DFT results

- Cu3Au-type Ir3Ti, molybdenum on the titanium site, 1 in 8: DFT (PBEsol) substitution energy 1.22 eV
- Al3CuZr3Ge2 in No. 189, gallium on the germanium site, 1 in 6: vdW-DF3-opt2 (remark: doubtful: it includes the strain energy of another functional's geometry) substitution energy 0.18 eV
- AlIn7P2Sb6 in No. 6, selenium on the phosphorus site (next to 4 In), 1 in 4: r²SCAN+rVV10 substitution energy -0.21 eV
- Pd3Fr2Te4 in No. 69, barium on the francium site, 1 in 8: BEEF-vdW (remark: doubtful: it includes the strain energy of another functional's geometry) substitution energy -0.34 eV
- CaPdAuAg in I-4m2, Co substituting for Au, 1 in 8: DFT (PBEsol) substitution energy 2.22 eV
- Au2Ca5 in No. 2, hafnium on the calcium site (3-fold site), 1 in 20: hybrid DFT (HSE06) substitution energy 1.74 eV
- In3N2As in P3m1, Sn substituting for As (site 2 of 2), 1 in 6: DFT (PBEsol) (remark: doubtful) substitution energy 0.87 eV
- MgSrH4 in No. 36, barium on the strontium site, 1 in 8: DFT (r2SCAN) substitution energy -0.01 eV
- SnPbS2 in No. 166, copper on the tin site, 1 in 8: r²SCAN+rVV10+SOC (remark: doubtful: it includes the strain energy of another functional's geometry) substitution energy 0.90 eV
- GaRu2Y5 in No. 69, indium on the gallium site, 1 in 4: r²SCAN+rVV10 substitution energy 0.00 eV
- In3Pd4Mg in No. 139, cadmium on the magnesium site, 1 in 4: DFT-LDA (remark: doubtful: it includes the strain energy of another functional's geometry) substitution energy 0.76 eV
- wadsleyite (Mg2SiO4) in Imma, Ag substituting for Si, 1 in 8: r²SCAN+rVV10 substitution energy 12.09 eV
- NiCaN in No. 131, phosphorus on the nitrogen site, 1 in 8: DFT (r2SCAN) substitution energy 1.47 eV
- La2MoO6 in I41/acd, W substituting for Mo, 1 in 4: DFT (r2SCAN) (remark: doubtful) substitution energy -0.69 eV
- Bi3Sb3Se2Te7 in No. 156, sulfur on the tellurium site (site 7 of 7), 1 in 21: r²SCAN+D3(BJ) substitution energy -0.21 eV
- Ga6Mg2Ba in No. 71, potassium on the barium site, 1 in 4: r²SCAN+D3(BJ)-ATM substitution energy 1.48 eV
- AlZn4Au3Y2 in No. 115, silver on the zinc site (site 3 of 3), 1 in 16: DFT (r2SCAN) (remark: doubtful) substitution energy 0.61 eV
- Pd5Ag2Te in I4mm, I substituting for Te, 1 in 4: DFT (PBEsol) substitution energy 1.33 eV
- Al5GaLa2 in No. 38, lead on the gallium site, 1 in 4: DFT (PBEsol) (remark: doubtful) substitution energy 0.63 eV
- Al5PdY in No. 123, zinc on the palladium site, 1 in 4: DFT (PBEsol) substitution energy 2.60 eV
- Sn2CaBr6 in No. 12, silver on the tin site, 1 in 6: PET-OMat-S (machine-learned potential) (remark: doubtful: it includes the strain energy of another functional's geometry) substitution energy 1.53 eV
- NiPdScSi3 in No. 12, platinum on the palladium site, 1 in 8: DFT (r2SCAN) substitution energy -0.52 eV
- Zn2Si3O8 in C2/m, Cd substituting for Zn, 1 in 6: PET-OMat-S (machine-learned potential) substitution energy 1.58 eV
- ZnCu2Sr2 in No. 12, lithium on the copper site, 1 in 14: hybrid DFT (HSE06) substitution energy 0.19 eV
- Ga2Ni3Ba in No. 2, rubidium on the barium site, 1 in 4: rev-vdW-DF2 (remark: doubtful: it includes the strain energy of another functional's geometry) substitution energy 1.55 eV
- VMgO3 in No. 63, nitrogen on the oxygen site (2-fold site), 1 in 24: hybrid DFT (HSE06) substitution energy 3.85 eV
- AlSb in F-43m, Fe substituting for Al, 1 in 27: DFT (r2SCAN) (remark: doubtful) substitution energy 1.85 eV
- SnPdF6 in No. 163, bismuth on the palladium site, 1 in 6: DFT (r2SCAN) (remark: doubtful) substitution energy -4.89 eV
- FrLiHgSe2 in I-4m2, Bi substituting for Se, 1 in 10: DFT (PBEsol) substitution energy 2.11 eV
- AlGa3N2P2 in No. 38, boron on the aluminum site, 1 in 4: SCAN+rVV10 (remark: doubtful: it includes the strain energy of another functional's geometry) substitution energy 2.40 eV
- Mo3WSe3Te5 in No. 1, sulfur on the tellurium site (site 2 of 5), 1 in 10: r²SCAN+rVV10 substitution energy -1.12 eV
- Sn2Mo in No. 140, germanium on the tin site, 1 in 16: hybrid DFT (HSE06) substitution energy 0.19 eV